Computed values

[HSE06] triclinic NaC9H7O7 [P-1] (remark: doubtful): harmonic mean of the directional hole effective masses = 2.327 m_0
[PBEsol] orthorhombic CaLaAuSSe2 [Cmcm], at 8 GPa: harmonic mean of the directional hole effective masses = 0.480 m_0
[AM05] trigonal cesium cadmium cobalt hydride (CsCdCoH6) [P312], at 12 GPa (remark: doubtful): harmonic mean of the directional hole effective masses = 7.348 m_0
[PBEsol] tetragonal Li2SrGeSe4 [I-42m], at 2 GPa: harmonic mean of the directional hole effective masses = 0.540 m_0, median optical transition energy = 5.190 eV
[PBEsol] orthorhombic Al2SiO5 [Pnnm], at 4 GPa: harmonic mean of the directional hole effective masses = 3.066 m_0, median optical transition energy = 12.77 eV
[SCAN+rVV10] triclinic PdSe2Br6 [P-1] (remark: doubtful): harmonic mean of the directional hole effective masses = 1.130 m_0
[PBEsol] tetragonal Cs2HI [P4/mbm], +0.5% biaxial strain in the (001) plane: harmonic mean of the directional hole effective masses = 2.872 m_0, E_strained − E_unstrained = 0.103 meV atom⁻¹, average in-plane stress (tensile positive) = 0.114 GPa
[TASK] rhombohedral Al6N5As [R3], -1% biaxial strain in the (0001) plane: harmonic mean of the directional hole effective masses = 0.831 m_0
[PBEsol] tetragonal Sr4Li3AgTe4F4 [I-42m], -3% uniaxial strain along [110], other dimensions held (remark: doubtful): harmonic mean of the directional hole effective masses = 0.501 m_0
[optB88-vdW] orthorhombic Sc2S2Te [Immm]: harmonic mean of the directional hole effective masses = 0.279 m_0
[r²SCAN] monoclinic niobium vanadium oxide (NbVO5) [Cc], +3% uniaxial strain along [010]: harmonic mean of the directional hole effective masses = 2.242 m_0, E_strained − E_unstrained = 4.566 meV atom⁻¹, uniaxial stress σ (positive in tension) = 4.649 GPa
[r²SCAN] rhombohedral InAl4N2P3 [R3m] (remark: doubtful: the gap is so narrow that the bands may be inverted): harmonic mean of the directional hole effective masses = 0.326 m_0
[PBEsol] Ga3AuO6 [P-1], on the lattice of Sc3AuO6 (remark: doubtful): harmonic mean of the directional hole effective masses = 2.371 m_0
[TASK] rhombohedral Al3SbO7 [R3m]: harmonic mean of the directional hole effective masses = 2.572 m_0
[SCAN] Sn3GeSi2 [C222]: harmonic mean of the directional hole effective masses = 0.048 m_0, energy relative to the ordered I-4m2 structure = -0.152 meV atom⁻¹
[LDA] rhombohedral silver metaphosphate [R-3] (remark: doubtful): harmonic mean of the directional hole effective masses = 1.515 m_0